{"compound": "amorphous In-Ga-Zn-O (In:Ga:Zn = 1:3:2)", "system": "O atom (bonded to 2 Ga and 1 Zn; 2.57 Å from the defect) at an O vacancy holding one H (charge +1; as H on metal; the missing O was bonded to 3 Ga; nearest metals Ga at 1.7 Å, Ga at 1.9 Å, Ga at 2.0 Å, Zn at 3.5 Å and Zn at 3.5 Å)", "method": "LAK on r2SCAN geometries", "remark": "such values missed their lab check; a learned potential made the glass", "¹⁷O C_Q [MHz]": 4.40}
{"compound": "a-InGaZnO₄", "system": "O atom (bonded to 2 In and 2 Ga; 3.98 Å from the defect) at interstitial H (charge -1; as a hydroxyl; nearest metals Ga at 2.4 Å, Zn at 2.6 Å, In at 2.8 Å, Ga at 3.1 Å and Zn at 3.3 Å)", "method": "DFT (r2SCAN)", "remark": "such values missed their lab check; a learned potential made the glass; metals trap two of the electrons, and in HSE06 such forms are almost never as stable as charge +1; includes a lasting rearrangement of the glass", "¹⁷O C_Q [MHz]": -1.59, "EFG asymmetry parameter η": 0.36}
{"compound": "amorphous In-Ga-Zn oxide (In:Ga:Zn = 2:1:1)", "system": "O atom (bonded to 2 In and 1 Ga at 1.84 to 2.12 Å), defect-free, quenched sample 7", "method": "LAK on r2SCAN geometries", "remark": "such values missed their lab check; a learned potential made the glass", "¹⁷O C_Q [MHz]": 4.95}
{"compound": "amorphous In-Ga-Zn oxide (In:Ga:Zn = 1:1:2)", "system": "O atom (neighbours Ga at 1.79 Å (which has 4 O), Zn at 1.86 Å (4 O), Zn at 1.95 Å (3 O); 2.41 Å from the defect) at an O vacancy holding two H (charge 0; as two H on metals; the missing O was bonded to 1 In, 1 Ga and 2 Zn; nearest metals In at 1.9 Å, Zn at 2.4 Å, Zn at 2.4 Å, Ga at 2.7 Å and Zn at 3.4 Å)", "method": "HSE06 on r2SCAN geometries", "remark": "such values missed their lab check; a learned potential made the glass; includes a lasting rearrangement of the glass", "¹⁷O C_Q [MHz]": 5.46, "EFG asymmetry parameter η": 0.50}